Relaxed structures from a DFT study of RhF4 adsorbed on Al/Rh-terminated RhAl(110) precovered with 7.9 C per nm²

They can include metastable forms and reference structures, such as a clean host or a free molecule. Learned potentials proposed many of the starting structures, and made any amorphous part.

A slab (Al32C8F4Rh33), relaxed in rev-vdW-DF2 with the first 32 atoms held:
77
Lattice="10.3569 0 0 -3.4523 9.7646 0 0 0 22.5" pbc="T T F"
Rh 0.863 1.221 6
Al 3.452 1.221 6
Rh 6.042 1.221 6
Al 8.631 1.221 6
Al 0 3.662 6
Rh 2.589 3.662 6
Al 5.178 3.662 6
Rh 7.768 3.662 6
Rh -0.863 6.103 6
Al 1.726 6.103 6
Rh 4.315 6.103 6
Al 6.905 6.103 6
Al -1.726 8.544 6
Rh 0.863 8.544 6
Al 3.452 8.544 6
Rh 6.042 8.544 6
Al 0 0 8.114
Rh 2.589 0 8.114
Al 5.178 0 8.114
Rh 7.768 0 8.114
Rh -0.863 2.441 8.114
Al 1.726 2.441 8.114
Rh 4.315 2.441 8.114
Al 6.905 2.441 8.114
Al -1.726 4.882 8.114
Rh 0.863 4.882 8.114
Al 3.452 4.882 8.114
Rh 6.042 4.882 8.114
Rh -2.589 7.324 8.114
Al 0 7.324 8.114
Rh 2.589 7.324 8.114
Al 5.179 7.324 8.114
Rh 0.838 1.185 10.136
Al -1.709 8.518 10.117
Rh 6.056 1.265 10.23
Al 8.618 1.262 10.203
Al -0.048 3.622 10.222
Rh 2.566 3.616 10.183
Al 5.187 3.727 10.156
Rh -0.806 6.065 10.231
Al 1.741 6.104 10.175
Rh 4.261 6.153 10.168
Al 6.936 6.182 10.209
Rh 6.012 8.531 10.188
Al 3.466 1.201 10.261
Rh 7.765 3.709 10.297
Rh 0.885 8.515 10.328
Al 3.454 8.597 10.307
C 1.795 0.227 11.771
Rh 4.3 2.754 12.213
Rh 1.045 4.777 12.205
Rh 5.797 5.156 12.195
C 6.898 7.19 12.153
Rh 2.575 7.262 12.303
Rh 8.093 0.138 12.354
C 2.425 3.372 12.363
Rh -1.233 7.87 12.446
C 7.382 3.966 12.539
Al 6.985 9.169 12.514
Al 6.71 2.165 12.58
C 0.82 8.196 12.622
Rh 3.607 0.265 12.688
Al 1.162 1.921 12.66
Rh 9.199 2.995 12.739
Al 8.36 5.637 12.666
Al 5.009 7.421 13
C 9.657 1.167 13.138
Al 3.486 5.013 13.093
C 5.027 1.406 13.411
C -0.393 4.654 13.544
Al 2.54 9.431 13.661
Al 0.35 6.494 13.858
F 5.055 7.363 14.794
F 3.382 4.995 14.877
Rh 3.02 7.006 15.139
F 2.637 9.029 15.373
F 0.955 6.691 15.481

A slab (Al32C8F4Rh33), relaxed in rev-vdW-DF2 with the first 32 atoms held:
77
Lattice="10.3569 0 0 -3.4523 9.7646 0 0 0 22.5" pbc="T T F"
Rh 0.863 1.221 6
Al 3.452 1.221 6
Rh 6.042 1.221 6
Al 8.631 1.221 6
Al 0 3.662 6
Rh 2.589 3.662 6
Al 5.178 3.662 6
Rh 7.768 3.662 6
Rh -0.863 6.103 6
Al 1.726 6.103 6
Rh 4.315 6.103 6
Al 6.905 6.103 6
Al -1.726 8.544 6
Rh 0.863 8.544 6
Al 3.452 8.544 6
Rh 6.042 8.544 6
Al 0 0 8.114
Rh 2.589 0 8.114
Al 5.178 0 8.114
Rh 7.768 0 8.114
Rh -0.863 2.441 8.114
Al 1.726 2.441 8.114
Rh 4.315 2.441 8.114
Al 6.905 2.441 8.114
Al -1.726 4.882 8.114
Rh 0.863 4.882 8.114
Al 3.452 4.882 8.114
Rh 6.042 4.882 8.114
Rh -2.589 7.324 8.114
Al 0 7.324 8.114
Rh 2.589 7.324 8.114
Al 5.179 7.324 8.114
Rh 0.861 1.168 10.142
Al -1.728 8.534 10.139
Rh 6.055 1.279 10.234
Al 8.654 1.268 10.245
Al -0.017 3.612 10.239
Rh 2.584 3.623 10.193
Al 5.188 3.712 10.16
Al 1.74 6.12 10.186
Rh 4.26 6.151 10.158
Al 6.936 6.188 10.202
Rh 6.001 8.513 10.166
Al 3.391 8.565 10.21
Al 3.452 1.206 10.342
Rh 7.783 3.712 10.287
Rh -0.804 6.086 10.261
Rh 0.83 8.559 10.349
C 6.854 7.274 12.123
Rh 1.076 4.838 12.218
Rh 5.782 5.191 12.194
Rh 4.42 9.652 12.243
Rh 4.336 2.771 12.261
Rh 2.583 7.312 12.305
C 2.483 3.439 12.36
C 7.349 3.99 12.423
Al 6.828 9.343 12.352
Al 1.138 2.026 12.523
Rh -1.28 7.989 12.499
C 0.797 8.31 12.476
Al 6.821 2.13 12.61
Al 8.309 5.721 12.643
Rh -1.102 3.267 12.715
C 8.956 1.395 12.785
C 1.652 0.175 13.038
Rh 3.606 0.303 13.026
Al 3.486 5.074 13.132
Al 5.049 7.406 13.127
C 5.126 1.472 13.49
C -0.376 4.975 13.572
Al 2.543 9.445 13.795
Al 0.509 6.692 13.859
F 3.344 5.085 14.911
F 5.131 7.35 14.906
Rh 3.067 7.118 15.216
F 0.987 6.95 15.519
F 2.766 9.154 15.515

A slab (Al32C8Rh32), relaxed in rev-vdW-DF2 with the first 32 atoms held:
72
Lattice="10.3569 0 0 -3.4523 9.7646 0 0 0 22.5" pbc="T T F"
Rh 0.863 1.221 6
Al 3.452 1.221 6
Rh 6.042 1.221 6
Al 8.631 1.221 6
Al 0 3.662 6
Rh 2.589 3.662 6
Al 5.178 3.662 6
Rh 7.768 3.662 6
Rh -0.863 6.103 6
Al 1.726 6.103 6
Rh 4.315 6.103 6
Al 6.905 6.103 6
Al -1.726 8.544 6
Rh 0.863 8.544 6
Al 3.452 8.544 6
Rh 6.042 8.544 6
Al 0 0 8.114
Rh 2.589 0 8.114
Al 5.178 0 8.114
Rh 7.768 0 8.114
Rh -0.863 2.441 8.114
Al 1.726 2.441 8.114
Rh 4.315 2.441 8.114
Al 6.905 2.441 8.114
Al -1.726 4.882 8.114
Rh 0.863 4.882 8.114
Al 3.452 4.882 8.114
Rh 6.042 4.882 8.114
Rh -2.589 7.324 8.114
Al 0 7.324 8.114
Rh 2.589 7.324 8.114
Al 5.179 7.324 8.114
Rh 0.801 1.228 10.119
Rh 6.067 1.232 10.237
Al -0.049 3.639 10.201
Rh 2.611 3.61 10.171
Al 5.204 3.687 10.172
Rh -0.836 6.079 10.226
Al 1.726 6.075 10.182
Rh 4.312 6.127 10.214
Al 6.932 6.177 10.207
Al -1.733 8.537 10.221
Rh 6.023 8.57 10.169
Al 3.442 1.179 10.264
Al 8.618 1.257 10.296
Rh 7.761 3.696 10.266
Rh 0.869 8.492 10.327
Al 3.452 8.589 10.287
C 1.683 0.267 11.79
Rh 4.298 2.634 12.23
Rh 1.063 4.667 12.175
Rh 6.124 4.994 12.216
Rh 2.561 7.215 12.312
C 2.457 3.309 12.45
C 7.748 3.633 12.449
Al 5.141 7.287 12.375
Rh 4.677 9.75 12.442
Al 3.63 5.013 12.481
C 0.75 8.133 12.507
Al 0.973 1.982 12.597
Al 6.716 2.037 12.587
Al -1.637 5.316 12.556
Rh -1.278 7.661 12.618
Rh 3.513 0.166 12.666
C 7.146 6.903 12.697
Al 7.031 9.063 12.7
C 9.607 1.046 13.39
C 4.966 1.26 13.447
Al 2.503 9.321 13.483
Rh 9.198 2.922 13.657
C -0.155 4.566 13.868
Al 0.541 6.44 13.854
